Formula	Theory	Remark	Schottky barrier Φn [eV]	Schottky barrier Φp [eV]
TiSi₂ (010) [Cmcm]/cubic BeS (110) Schottky contact	r2SCAN+rVV10 with HSE06 band edges	this method failed a lab check: a barrier's change between two metals on one substrate	1.50	2.58
I4/mcm Ta2Ni(101) on P63mc AlN(10-10)	r2SCAN+rVV10 with HSE06 band edges	this method failed a lab check: a barrier's change between two metals on one substrate	2.39	3.26
VAu2 on InAlAs2(001)	r2SCAN with HSE06 band edges	this method failed its lab check	0.71	0.65
PtGe on AlGaN2(10-10)	r2SCAN with HSE06 band edges	this method failed its lab check	2.07	2.11